Calculated properties

[r2SCAN with HSE06 band edges] cubic diamond (carbon), substitutional Sn impurity, in the growth that favours it most: formation energy with Fermi level in mid gap = 13.80 eV
[r2SCAN with HSE06 band edges] orthorhombic Lu2WO6 in P2_12_12_1, #19, W antisite on the Lu site, site 4a at 0.01 0.1 0.47, in the growth that favours it most (remark: further charges may be stable): formation energy with Fermi level in mid gap = -1.41 eV
[r2SCAN with HSE06 band edges] tetragonal HfZr3O8 in I-42m, #121, Nb atom occupying a Zr lattice site, site 4d at 0 0.5 0.25, in the growth that favours it most: formation energy with Fermi level in mid gap = -0.86 eV
[r2SCAN with HSE06 band edges] tetragonal Ba2ZnN2 in I4/mmm, #139, N vacancy, in the growth that favours it most (remark: further charges may be stable): formation energy with Fermi level in mid gap = -0.40 eV
[r2SCAN with HSE06 band edges] tetragonal MgAl2SiN4 in I-42m, #121, Gd atom occupying a Mg lattice site, in the growth that favours it most (remark: further charges may be stable): formation energy with Fermi level in mid gap = 0.94 eV
[r2SCAN with HSE06 band edges] tetragonal perovskite strontium zirconium oxide, Fe atom occupying a Zr lattice site, in the growth that favours it most (remark: further charges may be stable; The perfect crystal gains by a distortion that a defect or a carrier set off in another calculation, so it is probably unstable at 0 K, and these numbers are for the undistorted form): formation energy with Fermi level in mid gap = 0.26 eV
[r2SCAN with HSE06 band edges] rocksaline MgMoN2, Re atom occupying a Mo lattice site, in the growth that favours it most: formation energy with Fermi level in mid gap = 0.55 eV
[r2SCAN with HSE06 band edges] tetragonal CaZrV2O8 in I-4m2, #119, Zr antisite on the vanadium site, site 2b at 0 0 0.5, in the growth that favours it most: formation energy with Fermi level in mid gap = 3.02 eV